Within LAK on r²SCAN geometries, InGaZnO4 (R3m) with Pb on 6.25% of the Ga sites (7.7×10²⁰ cm⁻³) (crystal with Ga and Zn in separate layers, periodic array of neutral dopants, at the undoped r2SCAN lattice, no spin-orbit coupling) (remark: not checked against measurements) is found to have a theoretical average majority-spin Pb s-level energy in the gap above the valence-band edge of 1.36 eV, a theoretical bottom of the majority-spin Pb s level in the gap above the valence band edge of 1.13 eV, a theoretical upper edge of the majority-spin lead s level in the band gap above the valence-band maximum of 1.41 eV, a fractional occupation of the majority-spin Pb s level within the gap of 100 % and a Pb projection of the majority-spin Pb s-like in-gap band of 33 %.